At the HSE level, Na2RhSbSe4 (#11) (superlattice with a 2 + 2 repeat) shows a calculated band gap Eg of 0.80 eV.

At the r²SCAN level, c-titanium(IV) sulfide shows a calculated band gap Eg of 0.00 eV. Experiment gives TiS2 (1T, P-3m1) a band gap of 0.17 eV.